r2SCAN+rVV10 run on KAuCl2 (space group R-3m) finished: energy of formation = -1.3 eV per atom
r2SCAN meta-GGA run on Ba2Au5Ga5 (space group Amm2) finished: energy of formation = -0.6 eV per atom
r2SCAN meta-GGA run on YV2Pd9 (space group P4/mmm) finished: energy of formation = -0.5 eV per atom
r2SCAN meta-GGA run on La3FeAl3Si2 (space group P-62m) finished: energy of formation = -0.5 eV per atom
r2SCAN meta-GGA run on Cs4Au2O (space group C2/m) finished: energy of formation = -0.7 eV per atom
r2SCAN meta-GGA run on V3W3B4 (space group Amm2) finished: energy of formation = -0.6 eV per atom
r2SCAN+rVV10 run on C12H10MnN4O10 (space group C2/c) finished: energy of formation = -0.6 eV per atom
r2SCAN+U run on Rb3Mn2Cl2F5 (space group I4/mmm) finished: energy of formation = -2.7 eV per atom
r2SCAN meta-GGA run on NaCdIn2 (space group Cmcm) finished: energy of formation = -0.2 eV per atom
r2SCAN meta-GGA run on SrMnGe (space group P4/nmm) finished: energy of formation = -0.6 eV per atom
r2SCAN+rVV10 run on RbLiGe (space group C2/m) finished: energy of formation = -0.2 eV per atom
r2SCAN meta-GGA run on Rb3ReH8 (space group I-42m) finished: energy of formation = -0.3 eV per atom